Calculations on carbon dioxide-III (at 6 gigapascals) with r2SCAN+rVV10 yield an effective mass of electrons of 1.12 m_0. Calculations on rhombohedral Sr₂BiI (space group R3̄m, #166) with DFT-r2SCAN yield an effective mass of electrons of 0.39 m_0. With HSE06+D3, we obtain for rhombohedral lanthanum bromide (space group R3̄, #148) (in the YBr₃ lattice) (remark: doubtful) an effective mass of electrons of 1.27 m_0. With SCAN+rVV10, we obtain for C18H12 (space group C2/c) (at 1 GPa) an effective mass of electrons of 1.15 m_0. With MGGAC, we obtain for orthorhombic aluminum tetraoxycarbide (space group Cmc2₁, #36) an effective mass of electrons of 0.41 m_0. With DFT-HSE06, we obtain for MgPb4SSe4 (space group I4/m) (-1% biaxial strain in the (001) plane) an effective mass of electrons of 0.21 m_0. Calculations on monoclinic CH₇N₇O₄ (space group Pc, #7) (biaxially strained by -1% in the (001) plane) with rVV10 (remark: doubtful) yield an effective mass of electrons of 5.65 m_0. With EV93, we obtain for triclinic Au₂ZnSiSeTe₃ (space group P1, #1) (remark: doubtful) an effective mass of electrons of 0.37 m_0. With r2SCAN+rVV10, we obtain for rhombohedral Be₂BO₃H (space group R3̄c, #167) (biaxially strained by +1.5% in the (0001) plane) an effective mass of electrons of 1.34 m_0. With DFT-r2SCAN, we obtain for CoAu3C6N6 (space group P-31m) (remark: doubtful: two programs disagree under PBEsol) an effective mass of electrons of 1.58 m_0. With AM05, we obtain for monoclinic Zn₂LuSbO₆ (space group C2/m, #12) an effective mass of electrons of 0.24 m_0. Calculations on Si2N2O (space group Cmc21) (+3.6% shear strain between [100] and [010]) with DFT-PBEsol yield an effective mass of electrons of 0.46 m_0. Calculations on C5F2BrI2N (space group P21/c) with HSE06+D3(BJ) yield an effective mass of electrons of 2.01 m_0. With DFT-r2SCAN, we obtain for trigonal CsGeO₆Cl (space group P312, #149) an effective mass of electrons of 0.75 m_0. Calculations on Pb7Se6Te (space group R3m) with DFT-PBEsol yield an effective mass of electrons of 0.37 m_0. Calculations on tetragonal LiTlTe₂ (space group I4̄2d, #122) with DFT-PBEsol yield an effective mass of electrons of 0.14 m_0.